Simulation summary

| Crystal | Space group | Case | Method | Remark | Result |
|---|---|---|---|---|---|
| Al4P3As | R3m | - | PBEsol | - | elastic tensor component C13 44.51 GPa; elastic tensor component C33 159.9 GPa; elastic tensor component C44 38.81 GPa; Poisson's ratio ν_H in the Hill approximation 0.274; Vickers hardness predicted by an empirical model 6.664 GPa; longitudinal sound velocity v_l (polycrystalline) 7.223 km s⁻¹ |
| V6AgNi | Pm-3 | - | HSE06 | - | ΔE_f 0.1 eV/atom |
| tetragonal Hf3MoRu2 | #123 | - | SCAN | doubtful | D(E) averaged from about 0.2 eV below to about 0.2 eV above E_F 0.615 states/eV per atom |
| hexagonal Ti2AgPdGa2 | #187 | pressure: 12 GPa | PBEsol+DMFT | - | largest long-lived d-shell local moment in the paramagnetic state 0.211 μ_B; max. d-shell μ_inst 1.647 μ_B; quasiparticle mass renormalization 1.195 |
| trigonal In6P3AsSb2 | #156 | [1-100] axis strained uniaxially by -1.5% | HISS | doubtful: the result may have an error that comes from the set-up or the analysis | strain-induced change in total energy 2.305 meV atom⁻¹; σ (uniaxial, tension positive) -1.613 GPa |
| Ag2LiRhH6 | P-3m1 | - | PBEsol | - | ⟨ε_∞⟩ 5.200; directionally averaged long-wavelength refractive index 2.280 |
| Pb2Fe2OS2F2 | I4/mmm | at 6 GPa | r2SCAN+rVV10 | - | D(E) averaged from about 0.2 eV below to about 0.2 eV above E_F 0.225 states/eV per atom; spin polarization near E_F -98.06 %; highest spin moment of any atom 3.512 μ_B |
| tetragonal Y3Ru2In | #123 | ε_biax = -1% in the (110) plane | WC | - | D(E) averaged from about 0.2 eV below to about 0.2 eV above E_F 0.546 states/eV per atom |
| monoclinic GeC2O4 | #15 | - | r2SCAN+rVV10 | doubtful | lattice constant a 10.29 angstrom; unit-cell parameter b 5.173 angstrom; lattice parameter c 8.308 angstrom |
| monoclinic NaTlFe2O4 | #5 | - | PBEsol+SOC | - | total magnetic moment per atom 0.0 μ_B/atom |
| cubic K2S | #225 | - | LDA | - | calculated bandgap 2.3 eV |
| trigonal LiCaZnF6 | #149 | - | r²SCAN | - | atomic volume 12 Å³ per atom |